Computed values

TiSn3S4Te4 (R3m), neutral S vacancy (next to 3 Sn), 24-atom cell by rev-vdW-DF2 => density of states within about 0.4 eV of the Fermi energy 0.497 states/eV per atom
Nb₂AlC MAX phase (P6₃/mmc, #194), W-on-Nb substitution, 1 of 16 replaced by r²SCAN+SOC => density of states within about 0.4 eV of the Fermi energy 0.346 states/eV per atom
orthorhombic Ge7 Pb1 (Pmm2, #25) by DFT-PBEsol => density of states within about 0.4 eV of the Fermi energy 0.093 states/eV per atom
eta2-AlCu, Au-on-Cu substitution (site 3 of 3), 1 of 15 replaced by DFT (LDA) => density of states within about 0.4 eV of the Fermi energy 0.185 states/eV per atom
trigonal Al1 As1 Ga1 N1 (P3m1, #156), neutral Li at an interstitial site, simulation box of 32 atoms by TPSS => density of states within about 0.4 eV of the Fermi energy 0.109 states/eV per atom
trigonal Cu1 S2 Zn1 (P3m1, #156), Au-on-Cu substitution, +2% biaxial strain in the (0001) plane, 1/9 doping by DFT-PBEsol => density of states within about 0.4 eV of the Fermi energy 0.493 states/eV per atom
trigonal Hf2 S1 Se1 Te2 (P3m1, #156), P-on-S substitution, 1 of 4 replaced by PBE+D3(BJ) (remark: doubtful: the average over energy may be far from the value at the Fermi level itself, and can even change the other way) => density of states within about 0.4 eV of the Fermi energy 0.399 states/eV per atom
HfNbCN (R3m) by DFT (LDA) => density of states within about 0.4 eV of the Fermi energy 0.319 states/eV per atom